First-principles data

Mg at the Σ13 (510)[001] symmetric tilt grain boundary in bcc Mo, substituting for Mo 3.5 Å from the boundary plane, one solute atom per 0.76 nm²; r2SCAN (remark: this method missed its lab check); segregation energy from a substitutional site in bulk Mo (negative if bound): 0.06 eV